formula & symmetry & case & functional & remark & result \\
\hline
In2PAs & P-6m2 & (11-20) surface, 7.7 Å film & HSE06 hybrid DFT & - & calculated electronic band gap 0.00 eV \\
LaNi6Ge4 & P-6m2 & neutral Ge vacancy (10-fold site), 33-atom cell & r²SCAN+SOC & - & near-Fermi-level density of states (DOS, window half-width ≈ 0.4 eV) 0.597 states/eV per atom \\
ZnSiO3 & Pnc2 & - & DFT (PBEsol) & without LO-TO splitting & highest optical phonon frequency at Γ 805 1/cm \\
Ba2 Ni1 O4 & I4/mmm, #139 & neutral interstitial Ba (Ba_{i}), 35-atom supercell, referenced to the pure elements & r²SCAN+rVV10 & - & energy of formation 0.26 eV \\